Simulation summary

gallium arsenide in F-43m, #216, O substituting for As at the Ga core of the Lomer edge dislocation, Burgers vector 1/2⟨110⟩, line along ⟨110⟩, glide plane (001), core structure: 5/7 ring, one defect per 16.0 Å of line
functional: DFT-r2SCAN
remark: not checked against measurements; the crystal between the cell's cores is strongly sheared
transition level above the bulk valence band (+1/-1, in the bulk): 0.72 eV